Computed values

PBEsol+D3(BJ) gives the sodium tin nitride NaSnN in P63mc a computed bandgap of 1.17 eV.
HSE06+D3(BJ) gives ordered HfPtSe3.5Te0.5 in Pm (remark: doubtful) a computed bandgap of 0.24 eV.